Simulation summary

r2SCAN+rVV10 on rescaled rev-vdW-DF2 geometries gives subsurface N_i in Al$_{3}$Ta(110) (Al termination) (N coverage of 1.4 atoms/nm², most favorable site at most 2.15 Å beneath the surface) (remark: the same calculation in rev-vdW-DF2 missed its lab check on pure metals) an energy of absorption per N atom from NH$_{3}$ gas with release of 3/2 H$_{2}$ gas (negative if exothermic) of 1.24 eV and a relative energy vs. surface N of 1.13 eV.
rev-vdW-DF2 predicts that subsurface interstitial S under the Ir(111) surface (1.7 S atoms/nm², most stable site 2.15 to 4.3 Å deep) (remark: this method missed its lab check on pure metals; a host atom moved far off its site) has an energy of absorption of sulfur with respect to gaseous H$_{2}$S minus H$_{2}$ (negative when exothermic) of 4.28 eV and a relative energy vs. surface S of 6.66 eV.
RPBE on rescaled rev-vdW-DF2 geometries predicts that interstitial N in the subsurface of Ni/Si-terminated NiSi(111) (axes b < a < c, 1.3 N atoms/nm², most stable site 2.15 to 4.3 Å deep) (remark: the same calculation in rev-vdW-DF2 missed its lab check on pure metals) has an energy of absorption per N atom from NH$_{3}$ gas with release of 3/2 H$_{2}$ gas (negative if exothermic) of 2.50 eV and a relative energy vs. surface N of 2.01 eV.
rev-vdW-DF2 gives subsurface H interstitial at the Si-terminated (112) surface of tetragonal MoSi$_{2}$ (1.2 H atoms/nm², lowest-energy site 2.15–4.3 Å below the surface) (remark: this method missed its lab check on pure metals) an absorption energy of H relative to ½ H$_{2}$(g) (negative = exothermic) of 0.90 eV and a relative energy vs. surface H of 1.44 eV.
rev-vdW-DF2 predicts that subsurface interstitial O under the Pt(111) surface (2.1 O atoms/nm², most stable site 2.15 to 4.3 Å deep) (remark: this method missed its lab check on pure metals) has an energy of absorption of oxygen with respect to gaseous H$_{2}$O minus H$_{2}$ (negative when exothermic) of 3.74 eV and a relative energy vs. surface O of 2.67 eV.
BEEF-vdW on rescaled rev-vdW-DF2 geometries predicts that subsurface O interstitial in Ta(110) (O coverage of 1.6 atoms/nm², most favorable site at most 2.15 Å beneath the surface) (remark: the same calculation in rev-vdW-DF2 missed its lab check on pure metals) has an energy of absorption of oxygen with respect to gaseous H$_{2}$O minus H$_{2}$ (negative when exothermic) of -0.58 eV and a relative energy vs. surface O of 2.04 eV.
rev-vdW-DF2 gives subsurface N interstitial in Rh(111) (N coverage of 1.8 atoms/nm², most favorable site at most 2.15 Å beneath the surface) (remark: this method missed its lab check on pure metals) an energy of absorption per N atom from NH$_{3}$ gas with release of 3/2 H$_{2}$ gas (negative if exothermic) of 1.69 eV and a relative energy vs. surface N of 1.36 eV.
rev-vdW-DF2 predicts that subsurface interstitial H under the Si-terminated TaSi2(10-12) surface (1.0 H atoms/nm², most stable site 2.15 to 4.3 Å deep) (remark: this method missed its lab check on pure metals) has an absorption energy of H relative to ½ H$_{2}$(g) (negative = exothermic) of 0.64 eV and a relative energy vs. surface H of 0.98 eV.
RPBE on rescaled rev-vdW-DF2 geometries predicts that subsurface N_i below the stepped Mo(321) surface (N coverage of 1.8 atoms/nm², most favorable site at most 2.15 Å beneath the surface) (remark: the same calculation in rev-vdW-DF2 missed its lab check on pure metals) has an energy of absorption per N atom from NH$_{3}$ gas with release of 3/2 H$_{2}$ gas (negative if exothermic) of 1.31 eV and a relative energy vs. surface N of 1.64 eV.
rev-vdW-DF2 predicts that subsurface B_i in CoSi$_{2}$(111) (Si termination) (B coverage of 2.0 atoms/nm², most favorable site at most 2.58 Å beneath the surface) (remark: this method missed its lab check on pure metals; the thin clean slab is slightly more stable with its upper planes slid; metastable, as a structure with a displaced host atom lies over 1 eV lower) has an energy of absorption per B atom from BH$_{3}$ gas with release of 3/2 H$_{2}$ gas (negative if exothermic) of 0.93 eV and a relative energy vs. surface B of 0.98 eV.
BEEF-vdW on rescaled rev-vdW-DF2 geometries gives interstitial O in the subsurface of Al/Sc-terminated Al$_{3}$Sc(111) (1.1 O atoms/nm², lowest-energy site 2.15–4.3 Å below the surface) (remark: the same calculation in rev-vdW-DF2 missed its lab check on pure metals) an energy of absorption of oxygen with respect to gaseous H$_{2}$O minus H$_{2}$ (negative when exothermic) of -0.59 eV and a relative energy vs. surface O of 1.57 eV.
rev-vdW-DF2 gives subsurface H_i in NiSi$_{2}$(111) (Si termination) (2.0 H atoms/nm², lowest-energy site 2.58–5.16 Å below the surface) (remark: this method missed its lab check on pure metals) an absorption energy of H relative to ½ H$_{2}$(g) (negative = exothermic) of 1.52 eV and a relative energy vs. surface H of 1.81 eV.
r2SCAN+rVV10 on rescaled rev-vdW-DF2 geometries gives subsurface interstitial F under the Al/Ir-terminated IrAl(110) surface (2.0 F atoms/nm², most stable site 2.15 to 4.3 Å deep) (remark: the same calculation in rev-vdW-DF2 missed its lab check on pure metals) a reaction energy for HF(g) → F(absorbed) + ½ H$_{2}$(g) (negative if exothermic) of 4.82 eV.
BEEF-vdW on rescaled rev-vdW-DF2 geometries gives subsurface interstitial B under the Cu(111) surface (2.0 B atoms/nm², most stable site up to 2.15 Å deep) (remark: the same calculation in rev-vdW-DF2 missed its lab check on pure metals) an energy of absorption per B atom from BH$_{3}$ gas with release of 3/2 H$_{2}$ gas (negative if exothermic) of 0.54 eV and a relative energy vs. surface B of -0.73 eV.
RPBE on rescaled rev-vdW-DF2 geometries gives subsurface O interstitial in Nb(110) (O coverage of 1.6 atoms/nm², most favorable site at most 2.15 Å beneath the surface) (remark: the same calculation in rev-vdW-DF2 missed its lab check on pure metals) an energy of absorption of oxygen with respect to gaseous H$_{2}$O minus H$_{2}$ (negative when exothermic) of -0.46 eV and a relative energy vs. surface O of 1.67 eV.
r2SCAN+rVV10 on rescaled rev-vdW-DF2 geometries gives subsurface interstitial C under the Si-terminated C54-TiSi2(111) surface (axes a < b < c, 1.5 C atoms/nm², most stable site 2.15 to 4.3 Å deep) (remark: the same calculation in rev-vdW-DF2 missed its lab check on pure metals; the clean surface is partly reconstructed) an absorption energy (μ_C = E(CH$_{4}$) − 2 E(H$_{2}$), gas-phase references, exothermic negative) of 3.16 eV.
RPBE on rescaled rev-vdW-DF2 geometries gives subsurface interstitial H under the Ru/Si-terminated CsCl-type RuSi(110) surface (H coverage of 1.4 atoms/nm², most favorable site at most 2.15 Å beneath the surface) (remark: the same calculation in rev-vdW-DF2 missed its lab check on pure metals) an absorption energy of H relative to ½ H$_{2}$(g) (negative = exothermic) of 1.01 eV and a relative energy vs. surface H of 1.11 eV.
rev-vdW-DF2 gives interstitial H in the subsurface of Al/Rh-terminated RhAl(110) (H coverage of 1.3 atoms/nm², most favorable site at most 2.15 Å beneath the surface) (remark: this method missed its lab check on pure metals) an absorption energy of H relative to ½ H$_{2}$(g) (negative = exothermic) of 0.71 eV and a relative energy vs. surface H of 1.16 eV.
r2SCAN+rVV10 on rescaled rev-vdW-DF2 geometries gives subsurface interstitial H under the ferromagnetic Co(0001) surface (2.1 H atoms/nm², lowest-energy site 2.15–4.3 Å below the surface) (remark: the same calculation in rev-vdW-DF2 missed its lab check on pure metals) an absorption energy of H relative to ½ H$_{2}$(g) (negative = exothermic) of 0.10 eV and a relative energy vs. surface H of 0.69 eV.
rev-vdW-DF2 predicts that subsurface O_i below the stepped Ru(10$\bar{1}$5) surface (1.0 O atoms/nm², lowest-energy site 2.15–4.3 Å below the surface) (remark: this method missed its lab check on pure metals) has an energy of absorption of oxygen with respect to gaseous H$_{2}$O minus H$_{2}$ (negative when exothermic) of 3.18 eV and a relative energy vs. surface O of 4.03 eV.
RPBE on rescaled rev-vdW-DF2 geometries predicts that subsurface interstitial N under the Si-terminated tetragonal WSi2(112) surface (1.2 N atoms/nm², most stable site 2.15 to 4.3 Å deep) (remark: the same calculation in rev-vdW-DF2 missed its lab check on pure metals) has an energy of absorption per N atom from NH$_{3}$ gas with release of 3/2 H$_{2}$ gas (negative if exothermic) of 3.16 eV and a relative energy vs. surface N of 2.91 eV.
BEEF-vdW on rescaled rev-vdW-DF2 geometries predicts that subsurface O interstitial in Pd(111) (O coverage of 1.7 atoms/nm², most favorable site at most 2.15 Å beneath the surface) (remark: the same calculation in rev-vdW-DF2 missed its lab check on pure metals) has an energy of absorption of oxygen with respect to gaseous H$_{2}$O minus H$_{2}$ (negative when exothermic) of 2.87 eV and a relative energy vs. surface O of 1.72 eV.
RPBE on rescaled rev-vdW-DF2 geometries gives subsurface interstitial F under the Al/Ni-terminated NiAl(110) surface (1.4 F atoms/nm², most stable site 2.15 to 4.3 Å deep) (remark: the same calculation in rev-vdW-DF2 missed its lab check on pure metals) a reaction energy for HF(g) → F(absorbed) + ½ H$_{2}$(g) (negative if exothermic) of 2.83 eV.
BEEF-vdW on rescaled rev-vdW-DF2 geometries gives subsurface interstitial H under the Al(111) surface (2.0 H atoms/nm², most stable site 2.15 to 4.3 Å deep) (remark: the same calculation in rev-vdW-DF2 missed its lab check on pure metals) an absorption energy of H relative to ½ H$_{2}$(g) (negative = exothermic) of 0.78 eV and a relative energy vs. surface H of 0.43 eV.
r2SCAN+rVV10 on rescaled rev-vdW-DF2 geometries gives silicon interstitial in the subsurface region of θ-CuAl$_{2}$(001) (Al-terminated) (1.4 Si atoms/nm², lowest-energy site 2.15–4.3 Å below the surface) (remark: the same calculation in rev-vdW-DF2 missed its lab check on pure metals; a whole plane shifted sideways, so it may depend on the slab's size; metastable, as a structure with a displaced host atom lies lower) an absorption energy (Si taken from solid Si, negative if exothermic) of 2.14 eV and a relative energy vs. surface Si of 2.10 eV.